Calculated properties

PET-OMAD-S (machine-learned potential) run on Hf₈C₃N₃ (No. 12), ε_biax = -2% in the (001) plane finished: volume = 13 Å³/atom
PET-OMat-S (machine-learned potential) run on Ti3MoN2 (C2221) finished: formation energy = -1.1 eV/atom